Calculated properties

formula & space group & system & functional & remark & result \\
\hline
O_i near the o-Hf$_{0.5}$Zr$_{0.5}$O$_{2}$(100)/a-SiO$_{2}$ interface & - & 0.2 Å into the orthorhombic Hf0.5Zr0.5O2 from interface 1, bonded to 1 Hf + 2 Zr at charge +1, bonded to 1 Hf + 2 Zr at charge -2 & HSE06 & one site in one model; the defect moves or rebonds away from this site; this method missed its lab check & (0/-2) charge transition level above the VBM of amorphous SiO$_{2}$ 2.59 eV; trap level (0/-2) below E$_{C}$ of a-SiO$_{2}$ 4.89 eV \\
(100)-oriented NiO with a clean surface & - & etch step SF6(g) → 2 F (each on 1 Ni) + SF4 (on 1 Ni), where the SF4 is held only through its F, with no bond from its S to the surface (SF6 breaking its S-F bond), 1.38 nm² cell & r²SCAN+rVV10 & a structure isn't fully relaxed; no Hubbard U & zero-point vibrational energy correction to the barrier from the adsorbed state -0.15 eV; change in zero-point energy from the separated reactants to the transition state -0.14 eV \\
HfO$_{2}$ & Pca2$_{1}$, no. 29 & Lu$_{Hf}$ defect, charge +1, spin 1, about C1 symmetry, nucleus: O with 2 Hf at 2.12 to 2.16 Å, 1 Lu at 2.35 Å and 1 O at 2.36 Å, with the most spin & HSE06 & a lower, rearranged state exists; the electron may be partly the host's own & ¹⁷O Fermi contact term -25.4 MHz; anisotropic part b of the ¹⁷O hyperfine interaction (A∥ = a$_{iso}$ + 2b) -49.8 MHz; C$_{Q}$(¹⁷O) -10.8 MHz; EFG asymmetry (V$_{xx}$ − V$_{yy}$)/V$_{zz}$ 0.10; spin-up minus spin-down electron count in the atom's Voronoi cell 0.640 electrons; atomic s spin population ρ$_{s}$ (PAW sphere) 0.011 electrons \\
amorphous indium gallium zinc oxide with an atomic ratio of In:Ga:Zn = 2:3:1 & - & Ga atom (bonded to 4 O; 3.56 Å from the defect) at interstitial H (charge -1; as H on metal; nearest metals Zn at 1.7 Å, Zn at 2.0 Å, In at 2.4 Å, In at 2.8 Å and Ga at 3.6 Å) & r2SCAN & not checked against measurements; a learned potential made the glass; usually not the lowest form at this charge; includes a lasting rearrangement of the glass; without the cell's charged background, about 0.2 eV higher per unit of positive charge; with the core hole its sign may differ & ΔE$_{B}$(Ga 1s, initial state) with respect to the pristine-film Ga average 0.04 eV; initial-state Ga 1s core-level binding energy shift relative to the same atom in the defect-free structure 0.15 eV \\
amorphous Al2O3 on amorphous SiO2 & - & Al atom (bonded to 4 O at 1.70 to 1.89 Å; 2.9 Å from the defect's centre; 3.2 Å into the amorphous Al2O3 from the interface) at an O vacancy with added 2 H (charge +2; 0.4 Å into the amorphous Al2O3 from the interface) in a stack & HSE06 ΔSCF & atoms' shifts narrowly missed their lab check; one small model of the interface; includes a wider rearrangement of the stack; the frozen core made Al's shifts 12% off in test molecules & ΔBE (Al 2p, same atom, with defect minus without) 2.19 eV \\
zinc-blende InAs & - & Co$_{In}$ defect, charge -1, 3 unpaired electrons, no free-carrier scattering, 1e20 defects/cm³ & HSE06 (partly with r²SCAN force constants) + T-matrix and Boltzmann transport & the same calculation in r2SCAN missed its lab check on dopants that give free carriers; the defect's scattering is probably a little low; leaves out scattering by the defect's spin or reorientation & κ$_{ph}$ at T = 200 K 32.2 W m-1 K-1; κ$_{ph}$ at T = 400 K 16.0 W m-1 K-1; κ$_{ph}$ at T = 600 K 10.2 W m-1 K-1 \\
amorphous Ta$_{2}$O$_{5}$ network & - & one triplet O2 molecule, at one cell's bottleneck, centred 2.19 Å from the nearest atom of the undisturbed glass, closest contact O to O 2.29 Å & transition-state theory on r²SCAN+rVV10 & not checked against measurements; a learned potential made the glass; bonds of the glass change; the search can miss sites where the gas takes an electron or reacts; the gas only turns or shifts at the saddle; the top is approximate, as no saddle converged; uncertain by an order of magnitude or more; a real film may be far more permeable & log₁₀ gas permeability in mol·m/(m²·s·Pa), that cell, dilute limit, 25 °C -50.4; log₁₀ gas permeability in mol·m/(m²·s·Pa), that cell, dilute limit, 200 °C -37.4; log₁₀ gas permeability in mol·m/(m²·s·Pa), that cell, dilute limit, 400 °C -30.8 \\
β-Si$_{3}$N$_{4}$(0001) with 6.0 NH$_{2}$/nm² and 6.0 NH/nm² & - & band of the symmetric N-H stretch of weakly hydrogen-bonded NH2 bonded to Si (5 modes per cell) at the reacting site after the step N-H* + MoF6 → N-MoF5* + HF, 1.5 nm² cell & rev-vdW-DF2 & not checked against measurements; other bonds also changed, which the equation doesn't show; the product may have lower forms & integrated IR absorption intensity per cell, polarised along the surface normal 32 km/mol \\
single Ti adatom on W(110)-(2×1)-O with 0.5 ML of O in threefold hollow sites & - & including any reaction with the surface & PBEsol & the same calculation in r2SCAN+rVV10 missed its lab check; it reacts with the surface, and a lower structure may well be missing & single-atom adsorption strength relative to the gas-phase atom (higher = more strongly bound) 5.92 eV \\
diamond cubic Si & - & (Se$_{Si}$–Se$_{Si}$) defect complex, charge +1, spin 1/2, about D3d symmetry, nucleus: Si with 4 Si at 2.35 to 2.37 Å, 3.74 Å from the atom with the most spin, mean of 12 alike & r²SCAN on HSE06 geometries & probably depends on the cell's size; sensitive to the k-mesh; the isotropic part lacks core polarization & ²⁹Si isotropic hyperfine coupling constant -11.8 MHz; anisotropic ²⁹Si hyperfine constant b (A∥ = a + 2b) -0.55 MHz \\
Al3Hf & I4/mmm & free-standing 2.35 nm thick (112) film, D022 structure, 10 atomic layers, 300 K, current along [1-10] & r2SCAN & not checked against measurements & conductance per unit width in the ballistic limit 9.23 G₀/nm; Sharvin conductance per unit area 0.304 ×10¹⁵ S/m²; (G$_{bal}$/A)/(G$_{bal}$/A)_bulk 0.654; conductivity normalised by its bulk value at the same constant τ 0.380 \\
monoclinic HfO2(001) on amorphous SiO2 & - & O vacancy (charge +2; 2.0 Å into the amorphous SiO2 from the interface; nearest its centre are O at 1.9 Å, O at 2.5 Å and Si at 2.6 Å) in a stack & PBEsol on HSE06 geometries & atoms' shifts narrowly missed their lab check; one small model of the interface; atoms move off their sites & defect-induced initial-state Si 2p core-level shift for one atom 3.1 Å from the defect center 1.80 eV; initial-state O 1s BE shift due to the defect for the atom with the lower of 2 distinct values 3.2 Å from its center 0.52 eV; defect-induced initial-state O 1s binding-energy shift for one atom 3.2 Å from the defect center (higher-valued of 2 site types at that distance) 1.23 eV; defect-induced initial-state Hf 4f core-level shift for one atom 3.4 Å from the defect center 0.91 eV; defect-induced initial-state O 1s core-level shift for one atom 3.4 Å from the defect center 0.54 eV; defect-induced initial-state Si 2p core-level shift for one atom 3.4 Å from the defect center 0.48 eV \\
OH-terminated α-cristobalite SiO$_{2}$(101) with 4.9 single Si-OH groups per nm² & - & band of the O-H stretch of OH bonded to Ga and Hf (one mode per cell) at the reacting site after the step Hf-O-H* + GaMe3 → Hf-O-GaMe2* + CH4 (earlier: HfCl4 binds at O-H and loses Cl as HCl, then H2O replaces the grafted group's Cl with OH, releasing HCl (three times)), 1.6 nm² cell & PBEsol & not checked against measurements; the product may have lower forms; rough, from few k-points & in-plane IR intensity per cell (x + y) 51 km/mol \\
EtSH adsorbed on bare diamond(100), with symmetric dimers (2×1) & - & coverage 0.99 per nm², reacted: split into C2H5S (on C) and H (on C), 1 S-H bond opened & r²SCAN+rVV10 & this method missed its lab check; other products may be lower & ΔE$_{ads}$, reactive, from the gas phase (exothermic < 0) -3.78 eV \\
ZrC & Fm$\bar{3}$m, no. 225 & In$_{C}$ defect & optB86b-vdW on r²SCAN geometries & not checked against measurements & dissolution energy of In with bulk In and diamond as reference states 5.57 eV \\
amorphous indium gallium zinc oxide with an atomic ratio of In:Ga:Zn = 2:1:3 & - & Ga atom (bonded to 4 O at 1.81 to 1.88 Å), defect-free, quenched sample 7 & LAK on r²SCAN geometries & such values missed their lab check; a learned potential made the glass & NQCC C_Q for Ga-71 -15.5 MHz \\
amorphous indium gallium zinc oxide with an atomic ratio of In:Ga:Zn = 3:1:2 & - & O atom (bonded to 2 In and 2 Ga; 3.00 Å from the defect) at an O vacancy (charge 0; the missing O was bonded to 3 In and 1 Ga; nearest metals In at 1.5 Å, Ga at 1.8 Å, In at 2.3 Å, In at 2.4 Å and Zn at 3.0 Å) & r2SCAN & such values missed their lab check; a learned potential made the glass; it may ionize in a larger cell & C_Q(¹⁷O) -2.92 MHz; electric-field-gradient (EFG) asymmetry η 0.80 \\
ZrN & Fm$\bar{3}$m, no. 225 & in shear on (110) along [001], other stresses relaxed & r2SCAN & - & lowest phonon frequency at 24.5% shear strain (small-supercell wavevectors, translational modes excluded, negative if imaginary) 2.88 THz \\
bare Ta(110) surface & - & O atom (bonded to C, and to 2 Ta of the surface) of intact adsorbed hexafluoroacetylacetone (enol), coverage 0.81 per nm² & r²SCAN ΔSCF on r²SCAN+rVV10 geometries & its lab check passed, but had no case like this & O 1s BE (vs. E$_{F}$, one-point calibration to experiment) 531.91 eV \\
the reaction HI* → H* + I* on Ru(0001) precovered with 2.9 PF3 per nm² & - & 1.02 nm² cell & optB88-vdW//rev-vdW-DF2 & the same calculation in rev-vdW-DF2 missed its lab check on clean surfaces' barriers; the clean surface's value is doubtful; the saddle is mainly another motion than the bond's breaking & transition-state destabilization relative to the clean surface, both energies referenced to the gas (positive = less stable) -0.19 eV \\
amorphous indium gallium zinc oxide with an atomic ratio of In:Ga:Zn = 5:1:6 & - & In atom (bonded to 6 O; 2.65 Å from the defect) at interstitial H (charge +1; as a hydroxyl; nearest metals Ga at 2.4 Å, In at 2.6 Å, Zn at 2.9 Å, In at 3.1 Å and In at 3.2 Å) & HSE06 on r²SCAN geometries & such values missed their lab check, which had only other elements; a learned potential made the glass & ¹¹⁵In C_Q -279 MHz \\
near-interface C_O in an a-SiO$_{2}$/a-InGaZnO$_{4}$ stack & - & 4.0 Å into the amorphous InGaZnO4 from interface 1 & TASK & one site in one model; the glass itself may hold the carrier; includes a wider rearrangement of the stack; an unsure charge correction; the same calculation in HSE06 missed its lab check & (+6/+4) charge transition level above the VBM of amorphous InGaZnO$_{4}$ 1.50 eV \\
an extra Cr atom in hydrogenated amorphous silicon nitride (SiN:H) with 20% H & - & charge 0, mean over cells & r2SCAN & the glass is a bond-switching model & Bader charge of Cr at the transition state of migration 1.05 e; net spin moment at the migration saddle point 4 μ_B; distance from Cr to its nearest atom at the transition state of migration 1.75 Å; saddle-point strain energy of the amorphous network during migration 4.55 eV \\
amorphous Ga-Zn-O with Ga:Zn = 2:1 & - & O atom (bonded to 2 Ga and 1 Zn; 3.56 Å from the defect) at interstitial H (charge -1; as a hydroxyl; nearest metals Ga at 2.4 Å, Zn at 2.4 Å, Zn at 2.5 Å, Ga at 3.0 Å and Ga at 3.4 Å) & r2SCAN & such values missed their lab check; a learned potential made the glass; metals trap two of the electrons; includes a lasting rearrangement of the glass & C_Q(¹⁷O) 3.76 MHz; electric-field-gradient (EFG) asymmetry η 0.14 \\
h-BN & P63/mmc & N on B's site next to O on N's site, at the measured lattice, charge 0, spin 1/2, about Cs symmetry, nucleus: O with 2 B at 1.37 Å, part of the defect, 2.3 Å from the atom with the most spin & HSE06 & - & ¹⁷O Fermi contact term -24.4 MHz; anisotropic part b of the ¹⁷O hyperfine interaction (A∥ = a$_{iso}$ + 2b) -4.38 MHz; C$_{Q}$(¹⁷O) 6.01 MHz; EFG asymmetry (V$_{xx}$ − V$_{yy}$)/V$_{zz}$ 0.88; spin-up minus spin-down electron count in the atom's Voronoi cell 0.024 electrons; atomic s spin population ρ$_{s}$ (PAW sphere) 0.003 electrons \\
excess Re atom in non-crystalline W$_{36}$Si$_{14}$N$_{50}$ & - & relaxed from the largest voids, mean over sites & RPBE on r²SCAN geometries & not checked against measurements; a learned potential made the glass; the glass settled further at some sites & heat of solution relative to bulk Re 1.48 eV \\
Si2N2O & Cmc21 & N on O's site next to a vacancy of O, in its lowest form at each charge & HSE06 & not checked against measurements & shift of the defect formation energy on -1.5% hydrostatic volume change, q = -1, Fermi level pinned at the valence band maximum -66 meV; shift of the defect formation energy on +1.5% hydrostatic volume change, q = -1, Fermi level pinned at the valence band maximum 72 meV; change in defect formation energy at -2% biaxial strain in the (001) plane for charge state -1, with the Fermi level at the VBM -232 meV; change in defect formation energy at +2% biaxial strain in the (001) plane for charge state -1, with the Fermi level at the VBM 221 meV; ΔE^f (q = -1, E$_{F}$ = E$_{v}$, σ ∥ [100], ε = -1%) -80 meV; ΔE^f (q = -1, E$_{F}$ = E$_{v}$, σ ∥ [100], ε = +1%) 64 meV \\
rutile TiO2 & P42/mnm & Ni on Ti's site & r2SCAN & - & Q$_{Bader}$(Ni), q = +2 1.58 e \\
near-interface N_O in an a-HfO$_{2}$/a-InGa$_{3}$Zn$_{2}$O$_{8}$ stack & - & 2.3 Å into the amorphous InGa3Zn2O8 from interface 1, at a site bonded to 2 Ga + 1 In & r2SCAN & one site in one model; includes a wider rearrangement of the stack; not converged with the cell's size; its depth differs with its charge; the same calculation in HSE06 missed its lab check & effective Hubbard correlation energy U of the defect at charge +4 1.31 eV; effective Hubbard correlation energy U of the defect at charge +3 -0.08 eV \\
the gas-phase ion-pair formation e⁻ + GeH(NMe2) → GeH⁻ + NMe2⁺ (rearranged) + e⁻ & - & - & PBE0-D3(BJ)//ωB97X-D3(BJ) & not checked against measurements & thermochemical threshold at 0 K 7.89 eV \\
gaseous AsMe2(iPr) & - & name: isopropyldimethylarsine & binary-encounter-Bethe (BEB) theory on G0W0 levels//ωB97X-D3(BJ) & this method missed its lab check & maximum total EI cross section 20.0 Å² \\
excess Pt atom in non-crystalline Ni$_{50}$Zr$_{50}$ & - & relaxed from the largest voids, mean over sites & RPBE on r²SCAN geometries & the same calculation in r2SCAN missed its lab check; a learned potential made the glass; single hops understate the barrier to diffusion & E$_{m}$ of the easiest single hop 1.01 eV \\